First-principles data

crystal & system & functional & remark & pre-reaction adsorption energy, negative for a bound state [eV] \\
\hline
amorphous SiO2 with 4.1 OH per nm² & etch step (*O)2SiF(OH) + HCl(g) → (*O)2SiClF + H2O(g) (HCl replacing OH), at a site where one Si atom starts bonded to F at 1.59, O at 1.59, O at 1.61, O at 1.63 Å, 1.45 nm² cell & ωB97M-V//r2SCAN+rVV10 & not checked against measurements; one patch of a glass that a learned potential made; one site of one small amorphous model; the reference surface relaxed to a lower form; the surface is metastable, as it has a lower form & -0.41 \\